Calculated properties

Q: What does r2SCAN give for tetragonal Be<sub>2</sub>Ir<sub>2</sub>Mg [I4/mmm]?
A: The net spin moment is 0.00 μB/atom.

Task: estimate the HSE06 result for MgHgTe2 [P-4m2].
Answer: net spin moment 0.00 μB/atom

Task: estimate the r2SCAN result for orthorhombic NbKB<sub>2</sub>O<sub>6</sub> [Pmn2<sub>1</sub>].
Answer: net spin moment 0.00 μB/atom

Task: estimate the r2SCAN result for tetragonal PtSrGe<sub>2</sub>As [I4mm].
Answer: net spin moment 0.00 μB/atom

Q: What does PBEsol give for tetragonal Zn<sub>12</sub>Ag<sub>3</sub>IrRh<sub>8</sub> [I4/mmm]?
A: The net spin moment is 0.00 μB/atom.

Q: What does r2SCAN+U give for orthorhombic TcMnO<sub>3</sub> [Pnma]?
A: The net spin moment is 0.00 μB/atom.

Q: What does r2SCAN give for tetragonal Mn<sub>5</sub>P<sub>2</sub>Se<sub>2</sub> [P-4m2] (remark: the magnetic order is undecided)?
A: The net spin moment is 0.00 μB/atom.

Q: What does HSE06 give for orthorhombic BeK<sub>2</sub>S<sub>2</sub> [Ibam]?
A: The net spin moment is 0.00 μB/atom.